Formula  Symmetry  System  Theory  Result
La2Sn2O7  Fd-3m  temperature: 300, grain: 20, mass of: Sn, mass: 27.0  Boltzmann equation in r²SCAN, with Sn's mass set to 27  relative coherence contribution to the lattice thermal conductivity at room temperature (BTE, r2SCAN, one element's mass changed) 11 %; r2SCAN BTE 4ph share of heat-carrying phonon scattering at room temperature with mass substitution on one element 6 %; mean free path Λ50 at which the normalized cumulative κ_lat reaches 0.5 (r²SCAN BTE, one element's mass modified, T = 300 K) 57.3 nm; κl,avg (T = 300 K, grain size 20 nm, BTE/r2SCAN, mass of one species altered) 3.21 W/(m K)
wolframite-type scandium orthotantalate  P2/c  temperature: 300, mass of: Sc, mass: 88.9  Boltzmann equation in r²SCAN, with Sc's mass set to 88.9  relative coherence contribution to the lattice thermal conductivity at room temperature (BTE, r2SCAN, one element's mass changed) 4 %; r2SCAN BTE 4ph share of heat-carrying phonon scattering at room temperature with mass substitution on one element 4 %; mean free path Λ50 at which the normalized cumulative κ_lat reaches 0.5 (r²SCAN BTE, one element's mass modified, T = 300 K) 35.5 nm; r2SCAN phonon thermal conductivity in the a direction at room temperature from Boltzmann transport theory with one element's mass artificially altered 10.06 W/(m K); b-direction κph at room temperature from the Peierls–Boltzmann equation at the r²SCAN level, with one element assigned a different atomic mass 7.16 W/(m K); lattice thermal conductivity along the c axis at room temperature (BTE, r2SCAN, one element's mass modified) 12.53 W/(m K)
Rb2PoO3  P21/c  temperature: 300, mass of: Rb, mass: 23.0  Boltzmann equation in r²SCAN, with Rb's mass set to 23  relative coherence contribution to the lattice thermal conductivity at room temperature (BTE, r2SCAN, one element's mass changed) 24 %; r2SCAN BTE 4ph share of heat-carrying phonon scattering at room temperature with mass substitution on one element 12 %; mean free path Λ50 at which the normalized cumulative κ_lat reaches 0.5 (r²SCAN BTE, one element's mass modified, T = 300 K) 19.1 nm; r2SCAN phonon thermal conductivity in the a direction at room temperature from Boltzmann transport theory with one element's mass artificially altered 0.96 W/(m K); b-direction κph at room temperature from the Peierls–Boltzmann equation at the r²SCAN level, with one element assigned a different atomic mass 1.20 W/(m K); lattice thermal conductivity along the c axis at room temperature (BTE, r2SCAN, one element's mass modified) 1.18 W/(m K)
LuAuO2  R-3m  temperature: 300, mass of: Au, mass: 107.9  Boltzmann equation in r²SCAN, with Au's mass set to 107.9  relative coherence contribution to the lattice thermal conductivity at room temperature (BTE, r2SCAN, one element's mass changed) 1 %; r2SCAN BTE 4ph share of heat-carrying phonon scattering at room temperature with mass substitution on one element 25 %; mean free path Λ50 at which the normalized cumulative κ_lat reaches 0.5 (r²SCAN BTE, one element's mass modified, T = 300 K) 45.6 nm
cubic Rh2BeO4  Fd-3m  temperature: 300, grain: 20, mass of: Be, mass: 24.3  Boltzmann equation in r²SCAN, with Be's mass set to 24.3  relative coherence contribution to the lattice thermal conductivity at room temperature (BTE, r2SCAN, one element's mass changed) 2 %; r2SCAN BTE 4ph share of heat-carrying phonon scattering at room temperature with mass substitution on one element 3 %; mean free path Λ50 at which the normalized cumulative κ_lat reaches 0.5 (r²SCAN BTE, one element's mass modified, T = 300 K) 118.5 nm; κl,avg (T = 300 K, grain size 20 nm, BTE/r2SCAN, mass of one species altered) 7.87 W/(m K)
rhombohedral KSbP2O8  R-3  temperature: 300, mass of: K, mass: 7.0  Boltzmann equation in r²SCAN, with K's mass set to 7  relative coherence contribution to the lattice thermal conductivity at room temperature (BTE, r2SCAN, one element's mass changed) 9 %; r2SCAN BTE 4ph share of heat-carrying phonon scattering at room temperature with mass substitution on one element 21 %; mean free path Λ50 at which the normalized cumulative κ_lat reaches 0.5 (r²SCAN BTE, one element's mass modified, T = 300 K) 18.1 nm
hexagonal Sm2OTeF2  P6_3/m  temperature: 300, mass of: Te, mass: 79.0  Boltzmann equation in r²SCAN, with Te's mass set to 79  relative coherence contribution to the lattice thermal conductivity at room temperature (BTE, r2SCAN, one element's mass changed) 16 %; r2SCAN BTE 4ph share of heat-carrying phonon scattering at room temperature with mass substitution on one element 6 %; mean free path Λ50 at which the normalized cumulative κ_lat reaches 0.5 (r²SCAN BTE, one element's mass modified, T = 300 K) 17.4 nm
YVO4  I41/amd  temperature: 300, mass of: Y, mass: 140.9  Boltzmann equation in r²SCAN, with Y's mass set to 140.9  relative coherence contribution to the lattice thermal conductivity at room temperature (BTE, r2SCAN, one element's mass changed) 5 %; r2SCAN BTE 4ph share of heat-carrying phonon scattering at room temperature with mass substitution on one element 6 %; mean free path Λ50 at which the normalized cumulative κ_lat reaches 0.5 (r²SCAN BTE, one element's mass modified, T = 300 K) 36.6 nm; r2SCAN phonon thermal conductivity in the a direction at room temperature from Boltzmann transport theory with one element's mass artificially altered 7.60 W/(m K); b-direction κph at room temperature from the Peierls–Boltzmann equation at the r²SCAN level, with one element assigned a different atomic mass 7.60 W/(m K); lattice thermal conductivity along the c axis at room temperature (BTE, r2SCAN, one element's mass modified) 9.71 W/(m K)
pyrochlore yttrium digermanate  Fd-3m  temperature: 300, grain: 20, mass of: Ge, mass: 195.1  Boltzmann equation in r²SCAN, with Ge's mass set to 195.1  relative coherence contribution to the lattice thermal conductivity at room temperature (BTE, r2SCAN, one element's mass changed) 8 %; r2SCAN BTE 4ph share of heat-carrying phonon scattering at room temperature with mass substitution on one element 5 %; mean free path Λ50 at which the normalized cumulative κ_lat reaches 0.5 (r²SCAN BTE, one element's mass modified, T = 300 K) 59.1 nm; κl,avg (T = 300 K, grain size 20 nm, BTE/r2SCAN, mass of one species altered) 3.01 W/(m K)
CaBe2As2  P-3m1  temperature: 300, grain: 50, mass of: Be, mass: 69.7  Boltzmann equation in r²SCAN+rVV10, with Be's mass set to 69.7  relative coherence contribution to the lattice thermal conductivity at room temperature (BTE, r2SCAN, one element's mass changed) 1 %; r2SCAN BTE 4ph share of heat-carrying phonon scattering at room temperature with mass substitution on one element 6 %; mean free path Λ50 at which the normalized cumulative κ_lat reaches 0.5 (r²SCAN BTE, one element's mass modified, T = 300 K) 24.2 nm; κl,avg (T = 300 K, grain size 50 nm, BTE/r2SCAN, mass of one species altered) 4.97 W/(m K)
SrAl2S4  I422  temperature: 300, mass of: Sr, mass: 137.3  Boltzmann equation in r²SCAN, with Sr's mass set to 137.3  relative coherence contribution to the lattice thermal conductivity at room temperature (BTE, r2SCAN, one element's mass changed) 3 %; r2SCAN BTE 4ph share of heat-carrying phonon scattering at room temperature with mass substitution on one element 10 %; mean free path Λ50 at which the normalized cumulative κ_lat reaches 0.5 (r²SCAN BTE, one element's mass modified, T = 300 K) 8.7 nm
YAB (yttrium aluminum borate)  R32  temperature: 300, mass of: Y, mass: 144.2  Boltzmann equation in r²SCAN, with Y's mass set to 144.2  relative coherence contribution to the lattice thermal conductivity at room temperature (BTE, r2SCAN, one element's mass changed) 6 %; r2SCAN BTE 4ph share of heat-carrying phonon scattering at room temperature with mass substitution on one element 6 %; mean free path Λ50 at which the normalized cumulative κ_lat reaches 0.5 (r²SCAN BTE, one element's mass modified, T = 300 K) 20.4 nm; r2SCAN phonon thermal conductivity in the a direction at room temperature from Boltzmann transport theory with one element's mass artificially altered 10.01 W/(m K); b-direction κph at room temperature from the Peierls–Boltzmann equation at the r²SCAN level, with one element assigned a different atomic mass 10.01 W/(m K); lattice thermal conductivity along the c axis at room temperature (BTE, r2SCAN, one element's mass modified) 10.28 W/(m K)
zinc-blende magnesium sulphide  -  temperature: 300, mass of: S, mass: 79.0  Boltzmann equation in r²SCAN+rVV10, with S's mass set to 79  relative coherence contribution to the lattice thermal conductivity at room temperature (BTE, r2SCAN, one element's mass changed) 0.0 %; r2SCAN BTE 4ph share of heat-carrying phonon scattering at room temperature with mass substitution on one element 15 %; mean free path Λ50 at which the normalized cumulative κ_lat reaches 0.5 (r²SCAN BTE, one element's mass modified, T = 300 K) 89.4 nm
orthorhombic Be2Na2AsP  Pmmn  temperature: 300, mass of: As, mass: 31.0  Boltzmann equation in r²SCAN, with As's mass set to 31  relative coherence contribution to the lattice thermal conductivity at room temperature (BTE, r2SCAN, one element's mass changed) 1 %; r2SCAN BTE 4ph share of heat-carrying phonon scattering at room temperature with mass substitution on one element 21 %; mean free path Λ50 at which the normalized cumulative κ_lat reaches 0.5 (r²SCAN BTE, one element's mass modified, T = 300 K) 19.3 nm
orthorhombic TlNa3K2O4  Pmc2_1  temperature: 300, mass of: Tl, mass: 114.8  Boltzmann equation in r²SCAN, with Tl's mass set to 114.8  relative coherence contribution to the lattice thermal conductivity at room temperature (BTE, r2SCAN, one element's mass changed) 41 %; r2SCAN BTE 4ph share of heat-carrying phonon scattering at room temperature with mass substitution on one element 12 %; mean free path Λ50 at which the normalized cumulative κ_lat reaches 0.5 (r²SCAN BTE, one element's mass modified, T = 300 K) 13.0 nm
orthorhombic LuSCl  Pbcn  temperature: 300, mass of: Cl, mass: 79.9  Boltzmann equation in r²SCAN+D4, with Cl's mass set to 79.9  relative coherence contribution to the lattice thermal conductivity at room temperature (BTE, r2SCAN, one element's mass changed) 9 %; r2SCAN BTE 4ph share of heat-carrying phonon scattering at room temperature with mass substitution on one element 14 %; mean free path Λ50 at which the normalized cumulative κ_lat reaches 0.5 (r²SCAN BTE, one element's mass modified, T = 300 K) 47.7 nm
rhombohedral HgMg4O5  R-3m  temperature: 300, mass of: Hg, mass: 24.3  Boltzmann equation in r²SCAN, with Hg's mass set to 24.3  relative coherence contribution to the lattice thermal conductivity at room temperature (BTE, r2SCAN, one element's mass changed) 3 %; r2SCAN BTE 4ph share of heat-carrying phonon scattering at room temperature with mass substitution on one element 9 %; mean free path Λ50 at which the normalized cumulative κ_lat reaches 0.5 (r²SCAN BTE, one element's mass modified, T = 300 K) 14.9 nm